Within optB88-vdW, cubic ordered InSb0.75P0.25 (space group P-43m) is found to have a theoretical band gap of 0.00 eV.